Calculated properties

compound, space group, functional, remark, conduction-band effective mass [m_0]
K2Tl2SeS3, Fmm2, LDA, doubtful, 0.38